Simulation summary

1. Hf₃SnO₈ (No. 71), Al_{Hf} defect (site 1 of 2), 1 of 6 replaced: r2SCAN meta-GGA net spin magnetic moment per cell 0.992 Bohr magnetons, maximum spin magnetic moment on a single atom 0.172 Bohr magnetons
2. CoB (No. 62), Fe_{Co} defect, doped with 25% iron: revPBE average DOS within approximately ±0.4 eV of the Fermi level 0.539 states/eV per atom, spin polarization P close to the Fermi level -30.91 %, net spin magnetic moment per cell 0.878 Bohr magnetons, maximum spin magnetic moment on a single atom 0.920 Bohr magnetons
3. In3AlGa2Se4Te2, sheet: r²SCAN+rVV10 directionally averaged hole effective mass (harmonic mean) 0.274 m₀, mixing enthalpy ΔH_mix with respect to In₃Ga₃Se₄Te₂ and In₃Al₃Se₄Te₂ in the same 2D structure -3.316 meV per atom
4. In₂AlAs₂Sb(010) slab (No. 44), thickness t = 4.3 Å: DFT-LDA valence band maximum below the vacuum level 4.93 eV